Calculated properties

Crystal; Space group; Case; Functional; Remark; Result; measured
BaLaCuS3; Cmcm; -; DFT-HSE06; -; calculated direct gap E_g,dir 2.512 eV; -
Mg5FeNi2O8; P4/mmm; -; DFT-PBEsol; not the ground state; "density of states N(E) averaged over approximately E_F ± 0.4 eV 0.378 states/eV per atom; DOS spin polarization near E_F -59.80 %; polycrystalline shear modulus in the Voigt-Reuss-Hill approximation 94.31 GPa; polycrystalline Young's modulus (Hill) 235.0 GPa; elastic tensor component C11 254.3 GPa; elastic tensor component C12 97.75 GPa"; -
Au2CuAgIn4Te8; Amm2; biaxial ε_∥ = +2%, (001) plane; DFT-PBEsol; -; "E(ε) − E(0) 3.105 meV/atom; average in-plane stress (tensile positive) 0.832 GPa"; -
Ni5Cu3; R-3m; -; SevenNet-0 (machine-learned potential); -; lowest optical-branch frequency at the BZ center (negative for an imaginary mode) 113.6 1/cm; -
BaLuP2O8; P-3m1; at p = 4 GPa; HSE12s+SOC; -; calculated band gap 0.0 eV; -
Xe; Fm-3m; -; DFT (LDA); -; effective mass of electrons 0.45 m_0; -
MgIn2Se4; Fd-3m; -; HSE06+D3; -; calculated band gap 1.9 eV; -
Cd2TaN3; C2/m; -; DFT-r2SCAN; -; atomic volume 13 A^3/atom; -
MnPb3S2Te2; R-3m; -; DFT-r2SCAN; -; atomic volume 28 A^3/atom; -
BiInSb2Te6; C2; Imm2 chemical order, 42% hetero-pairs; DFT (LDA); -; calculated band gap 0.0 eV; -
Cu6MgGe; P4/mmm; -; PET-OMat-S (machine-learned potential); -; lowest optical-branch frequency at the BZ center (negative for an imaginary mode) 106.6 1/cm; -
NaNi2In2; C2/m; -; DFT-r2SCAN; -; calculated band gap 0.0 eV; -
AuSn2Bi; P4/mmm; -; DFT-PBEsol; -; "density of states N(E) averaged over approximately E_F ± 0.2 eV 0.472 states/eV per atom; mean Fermi velocity ⟨v_F⟩ 10.12 10⁵ m/s; total energy with respect to the P21/m structure 31.53 meV/atom"; -
LaIrH6; R-3m; -; DFT-PBEsol; -; effective mass of electrons 0.57 m_0; -
Mg2SiO4; P-3m1; -; SOGGA; -; "absorption edge at α = 10 μm⁻¹ 5.880 eV; 589 nm reflectivity 7.381 %; refractive index n (λ = 589 nm) 1.746; 589 nm extinction coefficient 0.000; refractive index n (λ = 193 nm) 2.012; 193 nm extinction coefficient 0.200"; Mg2SiO4 (olivine): refractive index = 1.651 (at 589 nm, mean index)
Rb2SeCl6; Fm-3m; -; HSEsol; -; calculated band gap 3.3 eV; -
Cd5Hg3S8; P3m1; +0.8% biaxial strain in the (11-20) plane; PET-OMat-S+D3(BJ) (machine-learned potential); -; "E(ε) − E(0) 0.708 meV/atom; average in-plane stress (tensile positive) 0.573 GPa"; -
CrIrTe; Cmcm; at p = 4 GPa; HSE06+D3(BJ); -; "density of states N(E) averaged over approximately E_F ± 0.2 eV 0.248 states/eV per atom; polycrystalline shear modulus in the Voigt-Reuss-Hill approximation 90.19 GPa; polycrystalline Young's modulus (Hill) 216.5 GPa; Poisson's ratio (Hill) 0.200"; -
Sb4SeTe5; Imm2; -; DFT-PBEsol; -; atomic volume 30 A^3/atom; -
ordered AgCl0.5I0.25Br0.25; Aem2; -; GFN1-xTB (tight binding); -; "S-wave velocity of the polycrystalline material 1.137 km/s; θ_D^el 122.9 K"; -
Zn2AgS4; Fd-3m; -; SevenNet-0 (machine-learned potential); -; atomic volume 20 A^3/atom; -
Ti4FeNi3; P4/mmm; same cell size and shape as Ti4FePd3; DFT-r2SCAN; -; density of states N(E) averaged over approximately E_F ± 0.2 eV 1.151 states/eV per atom; -
Hf3Ru; Pm-3n; on the lattice of Nb3Ru; DFT-PBEsol; -; "589 nm reflectivity 62.19 %; refractive index n (λ = 589 nm) 3.853; 589 nm extinction coefficient 4.149; refractive index n (λ = 193 nm) 1.843; 193 nm extinction coefficient 2.067"; -
Rh2ZnNiBi8; I4/mmm; -; HSE03; -; atomic volume 25 A^3/atom; -
Ir8Ni3; C2/m; at p = 7.5 GPa; DFT-PBEsol; -; atomic volume 13 A^3/atom; -
WMoC; Pca21; +1.6% strain applied along the [001] axis; optB88-vdW; -; "density of states N(E) averaged over approximately E_F ± 0.4 eV 0.550 states/eV per atom; E(ε) − E(0) 3.655 meV/atom; uniaxial normal stress (compression negative) 5.781 GPa"; -
ordered BBr1.5I1.5; Pm; -; HSE06+D3; -; atomic volume 40 A^3/atom; -
Fe6GaTl; P4/mmm; -; DFT-r2SCAN; -; atomic volume 13 A^3/atom; -
SiHBr3; P63; -; rVV10; without LO-TO splitting; highest optical phonon frequency at Γ 2236 1/cm; -
Tl2SeCl4Br2; I4/mmm; biaxial ε_∥ = -1.5%, (001) plane; DFT-r2SCAN; -; effective mass of electrons 0.50 m_0; -
Ge5Si7C4; Pm; at 20 GPa; DFT-PBEsol; -; density of states N(E) averaged over approximately E_F ± 0.4 eV 0.173 states/eV per atom; -
Zr2RuPt3Si4; P-4m2; at p = 15 GPa; r2SCAN+rVV10; -; calculated band gap 0.0 eV; -